First-principles data

the reaction Ru(chd)(CO)3* + O* → Ru(cyclo[CH2CHCHCHCHCH])(CO)3* + OH* on Ru(0001) precovered with 7.5 O per nm² (1.59 nm² cell, chd: 1,3-cyclohexadiene) was studied in harmonic transition-state theory on RPBE//rev-vdW-DF2 (remark: may be too fast, as any rise to the separated fragments isn't counted), where its log10(k_f/s⁻¹) at 200 °C, per site at unit coverages equals -3.9, its log10(k_f/s⁻¹) at 300 °C, per site at unit coverages equals -0.8 and its log10(k_f/s⁻¹) at 400 °C, per site at unit coverages equals 1.4.